Computed values

product complex of the gas-phase ligand exchange Co(Me-amd)2 + AlCl3 → Co(Me-amd)Cl + Al(Me-amd)Cl2, quartet; Me-amd: N,N'-dimethylacetamidinate; ωB97X-D3(BJ); r(Co–N) of the scissile bond: 2.01 Å; Mayer bond index of the Co-N bond that the reaction cleaves: 0.53; r(Al–Cl) of the scissile bond: 5.04 Å; Mayer bond index of the Al-Cl bond that the reaction cleaves: 0.00; Co–Cl separation for the bond created by the reaction: 2.21 Å; MBO of the Co–Cl bond that forms in the reaction: 0.90